Computed values

trigonal BiNb₂K₃O₉ in P-3m1, No. 164, S_O defect (next to 2 Nb), 1 in every 18 substituted
functional: hybrid DFT (HSE06)
calculated HOMO-LUMO gap: 0.825 eV

rhombohedral Al₇P₄As₂Sb in R3m, No. 160, neutral v_P defect (site 3 of 4), 56 atoms per supercell
functional: hybrid DFT (HSE06)
calculated HOMO-LUMO gap: 0.000 eV